- CrLiNaF5 in P-1, no. 2: PBE+U max. atomic spin moment ms 2.920 Bohr magnetons
- Cs5Co2FeO6 in I-42d: DFT-r2SCAN max. atomic spin moment ms 3.810 Bohr magnetons